Simulation summary

We ran DFT (PBEsol) on a two-dimensional crystal of Hf<sub>2</sub>S<sub>2</sub>SeTe (-1.2% biaxial strain in its plane) and found that its average nearest-neighbor distance is 2.591 Å, its out-of-plane distance between the outermost atoms is 3.316 Å, its shortest bond length from S to its first coordination sphere is 2.501 Å and its longest S–X distance (X = first-shell neighbor) is 2.523 Å.
We ran DFT (PBE) on PbGeSSe (space group P4/mmm, tetragonal) (on the lattice of PbSnSSe) and found that its average nearest-neighbor distance is 3.011 Å and its avg. NN distance at the Ge site (6 neighbors) is 3.021 Å.